DFT results

According to DFT (LDA), NiPd (space group P4mm) has a N(E) within ~0.4 eV of E$_{F}$ of 1.515 states/eV per atom and a highest spin magnetic moment among all atomic sites of 0.774 Bohr magnetons. According to DFT (PBE), Sc substituting for Ta in Ta (space group Im-3m) (1 in 32) has a N(E) within ~0.4 eV of E$_{F}$ of 1.277 states/eV per atom. According to DFT (PBEsol), the neutral C interstitial in LaIr$_{3}$ (space group No. 12) (36 atoms per supercell) has a N(E) within ~0.4 eV of E$_{F}$ of 0.833 states/eV per atom. At the WC level, Ta-site Ti in TaCd$_{3}$ (space group No. 123) (1-in-8 doping, with +0.5% equibiaxial strain parallel to (001)) shows a N(E) within ~0.4 eV of E$_{F}$ of 0.443 states/eV per atom. At the DFT (PBEsol) level, the neutral B interstitial in simple cubic Ge (space group No. 221) (32 atoms per supercell) shows a N(E) within ~0.4 eV of E$_{F}$ of 0.440 states/eV per atom. According to WC, NbW3 (space group Fm-3m) has a N(E) within ~0.4 eV of E$_{F}$ of 0.413 states/eV per atom. According to SCAN, a neutral Sn vacancy (next to 4 Ge) in SnGeSi (space group No. 156) (24 atoms per supercell) has a N(E) within ~0.4 eV of E$_{F}$ of 0.280 states/eV per atom. At the optB88-vdW level, a neutral Mo vacancy in W$_{3}$MoB$_{8}$ (space group No. 156) (48 atoms per supercell) shows a N(E) within ~0.4 eV of E$_{F}$ of 0.271 states/eV per atom. At the DFT (r2SCAN) level, Ta-site Mo in AgTaS$_{3}$ (space group No. 63) (1 out of 6) shows a N(E) within ~0.4 eV of E$_{F}$ of 0.118 states/eV per atom. According to DFT (r2SCAN), HfTi4N5 (space group R-3m) has a N(E) within ~0.4 eV of E$_{F}$ of 0.386 states/eV per atom. At the DFT (PBE) level, FeNiB$_{2}$ (space group No. 31) shows a N(E) within ~0.4 eV of E$_{F}$ of 0.488 states/eV per atom. According to DFT (LDA), WTi$_{4}$C$_{5}$ (space group No. 166) has a N(E) within ~0.4 eV of E$_{F}$ of 0.264 states/eV per atom.